First-principles data

compound & symmetry & method & net magnetic moment μ [Bohr magnetons per atom] \\
\hline
V6SnGe & Amm2 & r²SCAN & 0.2 \\